{"formula": "La-Mg-Zn compound LaMg2Zn2", "sg": "#12", "xc": "LDA", "calculated band gap [eV]": 0.00}
{"formula": "Co-Ru-Ag compound CoRuAg", "sg": "#107", "xc": "WC", "net moment [μB/atom]": 0.29}
{"formula": "CuGaZn", "sg": "P4/nmm", "case": "on the lattice of CuGaAl", "xc": "r2SCAN", "calculated band gap [eV]": 0.00}
{"formula": "Pd-Ag-Zn compound Pd2AgZn", "sg": "#225", "xc": "r2SCAN", "lowest optical phonon at the zone centre (negative if imaginary) [cm⁻¹]": 137.8}
{"formula": "magnesium silver tin sulfide (MgAg2SnS4)", "sg": "#111", "xc": "r²SCANh", "calculated band gap [eV]": 1.54}
{"formula": "In7N3Sb4", "sg": "#146", "case": "at 2 GPa", "xc": "HSE06", "volume [Å³/atom]": 23.8}
{"formula": "ordered Ga0.4In0.6N", "sg": "#160", "xc": "r²SCAN+D3(BJ)-ATM", "mean electron mass [m_e]": 0.05}
{"formula": "Al3P2As", "sg": "#44", "xc": "r2SCAN", "lattice constant a [Å]": 3.918, "lattice constant b [Å]": 11.75, "lattice constant c [Å]": 5.536, "density [g/cm³]": 2.838, "mean distance to the nearest neighbour [Å]": 2.382}
{"formula": "potassium silver arsenide (K3Ag3As2)", "sg": "#166", "xc": "PBEsol", "remark": "doubtful", "mean electronic relative permittivity": 8.638, "long-wavelength refractive index (mean over directions)": 2.939}
{"formula": "MnPSe", "sg": "Pmn21", "xc": "PBEsol+DMFT", "largest lasting moment of a d shell in the paramagnet [μB]": 0.473, "largest instantaneous moment of a d shell [μB]": 1.883}
{"formula": "Zr2TaS5Se", "sg": "#156", "case": "on the lattice of TaMo2S5Se", "xc": "HSE06+D3(BJ)", "calculated band gap [eV]": 0.00}
{"formula": "MoPt2-type Pt2V", "case": "-2.25% biaxial strain in the (010) plane", "xc": "MEAM (force field)", "remark": "without LO-TO splitting", "top optical phonon [cm-1]": 285}
{"formula": "L12 AgPt3", "xc": "v2-sregTM", "remark": "doubtful", "density of states within about 0.2 eV of the Fermi level [states/eV per atom]": 0.920}
{"formula": "Ti-Mo-Cu compound TiMoCu", "sg": "#129", "case": "+0.75% biaxial strain in the (100) plane", "xc": "EAM (force field)", "energy relative to the unstrained cell [meV/atom]": 1.054, "mean in-plane stress, positive in tension [GPa]": 1.437}
{"formula": "monoclinic barium carbonate", "xc": "PBEsol", "static permittivity": 8.1, "measured": "BaCO3 (Pnma): static permittivity = 8.53 (291 K, at 200 kHz)"}
{"formula": "Pt2NbS2Se4", "sg": "#156", "xc": "MVS", "density of states within about 0.2 eV of the Fermi level [states/eV per atom]": 0.299}
{"formula": "Ni-Sn compound Ni2Sn", "sg": "#129", "xc": "r2SCAN", "energy of formation [eV/atom]": -0.11}
{"formula": "Rb4SiCN4", "sg": "#12", "xc": "r2SCAN", "static permittivity": 7.7}
{"formula": "Au-Ag-Al compound Au2AgAl", "sg": "#12", "case": "on the lattice of Au2AgZn", "xc": "BEEF-vdW", "density of states within about 0.2 eV of the Fermi level [states/eV per atom]": 0.285, "mean Fermi velocity [10⁵ m/s]": 10.30, "Drude plasma energy (mean over directions) [eV]": 7.317, "resistivity times mean free path, ρλ (mean over directions) [10⁻¹⁶ Ω m²]": 10.71}
{"formula": "NbTi2RuN4", "sg": "P3m1", "xc": "PET-MAD-S 1.6 (machine-learned potential)", "shear modulus (Hill average) [GPa]": 147.9, "Young's modulus (Hill average) [GPa]": 373.2, "elastic constant C11 [GPa]": 395.8, "elastic constant C12 [GPa]": 171.2, "elastic constant C13 [GPa]": 158.0, "elastic constant C33 [GPa]": 616.9}
{"formula": "lithium tantalum oxide (LiTaO2)", "sg": "#194", "xc": "LDA", "volume [Å³/atom]": 9.2}
{"formula": "alpha-magnesium sesquicarbide", "xc": "vdW-DF3-opt1", "volume [Å³/atom]": 12.5}
{"formula": "lead mercury telluride (Pb3HgTe4)", "sg": "#65", "xc": "PET-MAD-S 1.6 (machine-learned potential)", "shear modulus (Hill average) [GPa]": 15.88, "Young's modulus (Hill average) [GPa]": 42.05, "Poisson's ratio (Hill average)": 0.324, "longitudinal speed of sound in a polycrystal [km/s]": 2.721, "transverse speed of sound in a polycrystal [km/s]": 1.388, "elastic Debye temperature [K]": 143.6}
{"formula": "Ag2MgSiSe4", "sg": "#31", "xc": "DD-r²SCANH", "calculated smallest direct gap [eV]": 2.394}